Nb6AgHg3 (Amm2); GGA-PBEsol; V/N 18.2 Å³/atom